{"formula": "Co(BC4N4)2·2H2O", "sg": "C2, No. 5", "xc": "r²SCAN+rVV10", "average Bader volume per Co atom [Å³]": 8.8, "average Bader volume per B atom [Å³]": 2.0, "average Bader volume per C atom [Å³]": 12.0, "average Bader volume per O atom [Å³]": 19.3, "average Bader volume per N atom [Å³]": 21.0, "average Bader volume per H atom [Å³]": 1.7}
{"formula": "ZrRh", "sg": "Pm-3m", "xc": "r2SCAN", "average Bader volume per Zr atom [Å³]": 13.6, "average Bader volume per Rh atom [Å³]": 21.8}
{"formula": "Ba2AcSbO6", "sg": "R-3, No. 148", "xc": "r2SCAN", "average Bader volume per Ba atom [Å³]": 24.2, "average Bader volume per Ac atom [Å³]": 20.5, "average Bader volume per Sb atom [Å³]": 9.0, "average Bader volume per O atom [Å³]": 15.0}
{"formula": "Mn3CoSi", "sg": "P213", "xc": "r2SCAN", "average Bader volume per Mn atom [Å³]": 11.8, "average Bader volume per Co atom [Å³]": 12.9, "average Bader volume per Si atom [Å³]": 13.7}